Simulation summary

When NaSnBr3 (sodium tin tribromide) (Cmc21) ((010) plane strained biaxially by +1.5%) is calculated with DFT-HSE06, the calculated smallest direct gap is 3.170 eV.